Calculated properties

We ran PBEsol ΔSCF on r²SCAN+rVV10 geometries on a surface Al atom (bonded to F and 3 N; 1.7 Å below the adsorbate-free surface's top heavy atom) beside reacted SiMe3Cl (split into C3H9Si (on F) and Cl (on Al)) on F/AlN(0001) at θ = 0.75 F per surface Al (coverage 1.00 × 10¹⁴ cm⁻²) (remark: its lab check passed, but had no case like this; the slab has an unscreened polarization field; the slab's own field lowers the top's lines by roughly 0.55 eV against the substrate's; other products may be lower) and found that its ΔE_B(Al 2p3/2) relative to the substrate line is -0.40 eV.
When an Al atom (in C4H10AlO; bonded to O and C, and to 3 O of the surface) of the adsorbed product of the step O-H* + AlMe2(OiPr) → O-AlMe(OiPr)* + CH4 on chlorinated α-Al2O3(0001), with 5.1 terminal Cl and 5.1 bridging OH per nm² (coverage 0.73 × 10¹⁴ cm⁻²) is calculated with r²SCAN ΔSCF on r²SCAN+rVV10 geometries (remark: its lab check passed, but had no case like this; the product may have lower forms), the ΔE_B(Al 2p3/2) relative to the substrate line is -0.12 eV, the initial-state contribution to the Al 2p3/2 core-level shift relative to the substrate peak is -0.19 eV and the final-state (screening) contribution to the Al 2p3/2 binding energy shift from the substrate line is 0.07 eV.